* monoclinic BiCuBaS3 (No. 11): MACE-MPA-0 (machine-learned potential) G_VRH 21.71 GPa, VRH Young's modulus 56.17 GPa, polycrystalline Poisson's ratio ν (Hill average) 0.294, isotropic aggregate VP 3.718 km/s, shear sound speed (polycrystalline) 2.009 km/s, θD from elastic constants 225.2 K
* SrCuZnAs2 (I-4m2): PET-MAD-S 1.6 (machine-learned potential) G_VRH 20.53 GPa, VRH Young's modulus 55.30 GPa, C11 116.6 GPa, C12 24.00 GPa, C13 52.04 GPa, C33 63.12 GPa
* orthorhombic Pb2MgSeTe2 (No. 71): SevenNet-0 (machine-learned potential) G_VRH 22.39 GPa, VRH Young's modulus 56.77 GPa, polycrystalline Poisson's ratio ν (Hill average) 0.268, isotropic aggregate VP 3.190 km/s, shear sound speed (polycrystalline) 1.797 km/s, θD from elastic constants 189.8 K
* rhombohedral Zn3CdS3Te (No. 160): PBEsol G_VRH 25.69 GPa, VRH Young's modulus 68.13 GPa, C11 107.9 GPa, C12 50.39 GPa, C13 40.12 GPa